{"compound": "zircon lutetium orthovanadate", "system": "+2.4% biaxial strain in the (001) plane, other dimensions held", "method": "HSE06", "theoretical minimum vertical band gap [eV]": 4.589, "strain energy E_s [meV per atom]": 12.97, "mean biaxial stress (tension positive) [GPa]": 6.244, "experiment": "unstrained LuVO4 (I41/amd): band gap = 3.8 eV (single crystal)"}
{"compound": "AlBN₂", "space_group": "Pmn2₁", "method": "HSE06", "theoretical minimum vertical band gap [eV]": 6.039}